Crystal & Symmetry & Case & Theory & Remark & Result \\
\hline
TiNi2Sn & Fm-3m & - & r2SCAN meta-GGA & without LO-TO splitting & highest zone-center phonon frequency 221 cm-1 \\
Li2HgSnSeTe3 & Cm & +2.4% uniaxial strain along [010], other dimensions held & DD-r2SCANH & - & calculated smallest direct gap 1.319 eV \\